First-principles data

We ran r2SCAN on a neutral germanium-on-lead antisite in PbGe$_{2}$SeTe$_{2}$ in P3m1 (cell size N$_{atoms}$ = 24) and found that its calculated largest gap near E$_{F}$ is 0.703 eV and its calculated HOMO-LUMO gap is 0.703 eV.
When a neutral Si vacancy in chalcopyrite BeSiAs2 in I-42d (32-atom cell) is calculated with LDA (remark: doubtful: the cell, or its vacuum, may be too small for this result), the calculated largest gap near E$_{F}$ is 0.721 eV and the calculated HOMO-LUMO gap is 0.721 eV.